First-principles data

With rev-vdW-DF2, we obtain for AlCl3 adsorbed on Al-terminated γ-TiAl(110) precovered with 3.7 CH3CH(CH3)O per nm² (supercell area of 1.37 nm²) (remark: the layer rearranges into a higher form than its reference, and a lower one may exist; an adsorbed state may be short-lived; the search may have missed a lower arrangement of the layer) a shortest adsorbate-to-substrate Al–Ti bond distance of 2.75 Å, a shortest bond between an Al atom of the adsorbate and an Al atom of the surface of 2.80 Å, a shortest adsorbate-to-substrate Cl–Al bond distance of 2.39 Å and a longest Al-Cl bond length in the adsorbate of 2.50 Å.